When a neutral vanadium-on-tantalum antisite defect in TaNb₄VN₆ [R3, no. 146] (48-atom supercell, referenced to the pure elements) is calculated with HSE06 (remark: doubtful: it includes the strain energy of another functional's geometry), the formation energy is 0.6 eV.

We ran vdW-DF-cx on the point defect C_B in PdNi₂B [Cmcm, no. 63] (1 out of 6) (remark: doubtful: it includes the strain energy of another functional's geometry) and found that its substitution energy is 1.9 eV.

When the neutral point defect V_Li (next to 8 Li) in Li₃Tl [Fm3̄m, no. 225] (periodic cell with 32 atoms) is calculated with TASK, the density of states within about 0.4 eV of the Fermi energy is 0.346 states/eV per atom.

We ran PBEsol on the point defect Ge_Sn in In₃Sn [P4/mmm, no. 123] (1 out of 8) and found that its substitution energy is 0.4 eV.

When the (10-11) surface of KRuO3 [R-3m] (4.5 Å film) is calculated with AM05, the E_vac − EF is 2.5 eV.

When the neutral point defect As_In (next to 1 As and 3 P) in In₂GaP₂As [Cm, no. 8] (36-atom supercell, referenced to the pure elements) is calculated with r²SCAN, the formation energy is 2.3 eV.

We ran WC on TiSnS4 [Imma] (remark: doubtful: it includes the strain energy of another functional's geometry) and found that its enthalpy of formation is -0.8 eV atom⁻¹.

We ran HSE06 on the (001) surface of LaRhGe [C2/m, no. 12] (d_slab = 10.4 Å) and found that its E_vac − EF is 2.5 eV.

We ran r²SCAN on a neutral S vacancy in KAlS2 [C2/c] (32-atom cell) and found that its mean outward displacement of first-shell atoms from the defect site is -0.138 angstrom and its maximum change in position of a host atom is 0.226 angstrom.

We ran HSE06 on the (101̄0) surface of Cs₂Sb₂Al₂O₇ [P3̄m1, no. 164] (d_slab = 9.9 Å) and found that its computed lowest direct bandgap is 2.130 eV.

We ran PBEsol on HfTi₂C₂ [R3̄m, no. 166] and found that its second-order elastic constant C33 is 278.9 GPa, its second-order elastic constant C44 is 23.53 GPa and its Poisson's ratio (Voigt–Reuss–Hill average) is 0.311.

When a two-dimensional crystal of HMnCl₃ is calculated with LDA, the ionization potential is 6.2 eV.